Within non-spin-polarized r2SCAN+rVV10//rev-vdW-DF2 in VASP, the reaction cyclo[CH(SiI)CHCHCHCH]* → cyclo[CH(Si)CHCHCHCH]* + I* on PtSi(011) (remark: the same calculation in rev-vdW-DF2 missed its lab check; these minima needn't be the lowest) is found to have an E_TS − E_min, with min the local minimum just before the transition state of 0.057 eV and an intrinsic reverse barrier from the local minimum adjoining the transition state on the product side of 0.469 eV.